First-principles data

SrInAlTe4, (100) film, about 12 Å thick (on the ordered crystal's own axes), with S for the outermost Te
functional: v2-sregTM
electron affinity (EA): 4.0 eV

ordered BeHg$_{0.5}$Zn$_{0.5}$Te$_{2}$(11$\bar{2}$0) surface in #156, 10.4 Å film
functional: vdW-DF3-opt1
electron affinity (EA): 3.8 eV

Pb$_{2}$S$_{3}$Sn, (100) surface slab, about 8 Å thick ({110} on the underlying cubic axes), with Zn for the outermost Pb
functional: vdW-DF-cx
electron affinity (EA): 4.2 eV

BGaNP(11$\bar{2}$0) surface in #156, 4.8 Å film
functional: r2SCAN+D4
electron affinity (EA): 4.1 eV

IPSrZr(11$\bar{2}$0) surface in #160, 8.1 Å film
functional: DFT-r2SCAN
electron affinity (EA): 2.2 eV

CdK$_{2}$S$_{4}$Sn(100) surface in #82, 14.5 Å film
functional: HISS
electron affinity (EA): 3.4 eV

In$_{2}$Te(0001) surface in #164, 5.5 Å film
functional: WC
electron affinity (EA): 3.5 eV

Cs$_{2}$SbTl(010) surface in #44, 9.4 Å film
functional: DFT-PBEsol
electron affinity (EA): 2.1 eV